r2SCAN+rVV10//rev-vdW-DF2 gives cyclo[C(CHC)CCHCHCH]* + * → cyclo[C(CHC)CCCHCH]* + H* over Ru(0001) (remark: the same calculation in rev-vdW-DF2 missed its lab check) a forward activation barrier from the adsorbed reactant of 0.57 eV.
optB88-vdW//rev-vdW-DF2 predicts that the decomposition of adsorbed Al(N(CH3)2)Cl2 to adsorbed AlCl2 and N(CH3)2 fragments on the Al-terminated (110) surface of γ-TiAl (remark: the same calculation in rev-vdW-DF2 missed its lab check) has a forward activation barrier from the adsorbed reactant of 0.94 eV and an energy of the activated complex relative to the reactant in the gas phase of -1.53 eV.